First-principles data

We ran r2SCAN on Pd14AgSn [P4/mmm, tetragonal] and found that its unscreened Drude plasma energy is 4.38 eV, its smallest principal Drude plasma energy ħω_p is 3.94 eV, its LSPR quality factor −ε′/ε″ (λ = 633 nm) is 0.72, its solar absorptance at zero transmittance is 29 %, its luminous transmittance of a 10 nm thick film is 25 % and its hyperbolic window width is 0.00 eV.

When Fe2Co5SiB2 [P4/mbm, tetragonal] is calculated with r2SCAN, the bare plasma frequency ωpl is 2.87 eV, the r.m.s. Fermi speed is 3.39 ×10⁵ m/s, the ρ0 × λ is 24.5 ×10⁻¹⁶ Ω m², the min. plasma freq. is 2.33 eV, the maximum Drude plasma frequency is 3.72 eV and the resistivity–mean free path product along the best axis is 14.8 ×10⁻¹⁶ Ω m².

When BaCoRhO6 [P1, triclinic] is calculated with r2SCAN+U, the per-atom electron population of the occupied O(2p) states is 4.8 and the occupied O 2p band centre relative to the VBM is -2.81 eV.

We ran r2SCAN+rVV10 on Mn2PtTe6 [P-31m, trigonal] and found that its saturation magnetization is 0.32 T and its spin polarization ratio at the Fermi level is 65 %.